crystal, case, method, remark, minimum Xe ion energy to give the threshold recoil (for any lasting damage) [eV], minimum electron energy to give the threshold recoil (for any lasting damage) [keV]
Si3N4, "N primary knock-on atom (PKA), β-Si3N4 structure, on a threefold axis, bonded to 3 Si, 182-atom cell at 0 K, kicked about 3° off [10-10], 6° from pointing at a bonded neighbour, on a line that passes 0.2 Å from the Si atom 1.7 Å ahead", r2SCAN molecular dynamics, not checked against measurements; from the kinematics of one head-on collision with a free atom, 129, 233
Si2N2O, "recoiling N atom, sinoite structure, axes c < b < a, bonded to 3 Si, 200-atom cell at 0 K, kicked along [0.71 -0.33 1], 32° from pointing at a bonded neighbour, on a line that passes 0.9 Å from the Si atom 1.4 Å ahead", r2SCAN molecular dynamics, this method missed its lab check in oxides; from the kinematics of one head-on collision with a free atom, 81.5, 157